First-principles data

Crystal  Symmetry  Theory  Result
Li2CoSn2  I41/amd  GGA-PBE  a-axis length 4.378 angstrom; lattice parameter c 19.18 angstrom
In5P3As2  No. 119  GGA-PBE  a-axis length 4.281 angstrom; lattice parameter c 30.21 angstrom; volumetric mass density 4.900 g/cm³; ⟨dNN⟩ 2.608 angstrom; minimum distance from P to its nearest neighbors 2.595 angstrom; longest P–X distance (X = first-shell neighbor) 2.597 angstrom